DFT results

crystal	space group	system	method	defect's formation energy in mid-gap, under the growth that favours it [eV]	interstitial's formation energy in mid-gap, from its element [eV]
monoclinic Bi7RhBr8	P21/c	point defect N_i	the study of a defect (r2SCAN+rVV10, against HSE06's band edges)	3.26	2.23